HSE06 gives the (0 0 1) surface plane of ordered Sc0.8Ga0.2N [#71] (7.8 Å slab) a computed smallest valence-to-conduction band gap at the same k-point of 1.333 eV.

r²SCAN gives the (10-10) surface plane of Al3RhSc3Si2 [#189] (11.4 Å slab) an E_surf of 1.56 J/m2.

HSE06 predicts that the (100) surface of Pd3AuIn [Cmcm] (9.2 Å film) has an electronic density of states near the Fermi level (within about 0.2 eV) of 0.340 states/eV per atom.

r²SCAN predicts that the (100) surface of Ca2Au2Al [C2/c] (9.8 Å film) has a computed energy band gap of 0.00 eV.

GGA-PBEsol predicts that the (10-10) surface plane of ZnMn2C [#194] (4.9 Å slab) (remark: doubtful) has a spin polarisation near the Fermi level of 5.98 %.

SCAN+rVV10 predicts that a neutral Sc vacancy (site 3 of 3) in Sc5PtNi4 [P4/mmm] (40-atom cell) has an electronic density of states near the Fermi level (within about 0.4 eV) of 0.625 states/eV per atom.

r²SCAN gives the (001) surface of IrCo8 [I4/mmm] (5.3 Å film) an E_surf of 2.45 J/m2.

GGA-PBEsol predicts that Sn3IrLa [#107] (remark: without LO-TO splitting) has a top zone-centre optical mode of 222 cm⁻¹.

r2SCAN+rVV10 gives N substituting for S in MoSTe [Pnma] (1 in 8) a substitution energy E_sub of 1.63 eV.

MACE-MPA-0 (machine-learned potential) gives Y8O3N3 [#21] a bulk modulus B of 114 GPa.

BEEF-vdW predicts that the (1 0 0) surface plane of AlScGe [#129] (7.7 Å slab) (remark: doubtful: it includes the strain energy of another functional's geometry) has an E_surf of 1.16 J/m2.

MS0 predicts that the (1 1 0) surface plane of Au4RhSc5 [#123] (9.4 Å slab) (remark: doubtful: it includes the strain energy of another functional's geometry) has an E_surf of 1.29 J/m2.